First-principles data

Y4TeS5 in C2/m
functional: Boltzmann equation in r2SCAN
relative coherence contribution to the lattice thermal conductivity at room temperature (BTE, r2SCAN): 3.00 %
r2SCAN Boltzmann-transport lattice thermal conductivity anisotropy (highest/lowest direction) at room temperature: 3.46
smallest principal value of the lattice thermal conductivity tensor at room temperature from the Boltzmann transport equation with r²SCAN: 1.77 W m⁻¹ K⁻¹
mean ratio of phonon line width to phonon frequency at room temperature (DFT-BTE, r2SCAN): 1.40 %
isotropic average of the lattice thermal conductivity at room temperature at the r2SCAN level: 3.8 W m⁻¹ K⁻¹

AgErO2 in R-3m
functional: Boltzmann equation in r2SCAN
relative coherence contribution to the lattice thermal conductivity at room temperature (BTE, r2SCAN): 0.76 %
r2SCAN Boltzmann-transport lattice thermal conductivity anisotropy (highest/lowest direction) at room temperature: 1.17
smallest principal value of the lattice thermal conductivity tensor at room temperature from the Boltzmann transport equation with r²SCAN: 12.16 W m⁻¹ K⁻¹
mean ratio of phonon line width to phonon frequency at room temperature (DFT-BTE, r2SCAN): 2.16 %
isotropic average of the lattice thermal conductivity at room temperature at the r2SCAN level: 12.8 W m⁻¹ K⁻¹